orthorhombic Au2HgSe2 (Cmce) / r²SCAN+rVV10 / net spin moment: 0.0 Bohr magnetons per atom
rhombohedral LuN3W (R3c) / r²SCAN+rVV10 / net spin moment: 0.0 Bohr magnetons per atom
hexagonal CuPb3Sm5 (P6_3/mcm) / DFT (r2SCAN) (remark: 4f moments left out; the magnetic order is undecided) / net spin moment: 0.2 Bohr magnetons per atom
Ac2NiCoO6 (R-3) / r²SCAN+U / net spin moment: 0.3 Bohr magnetons per atom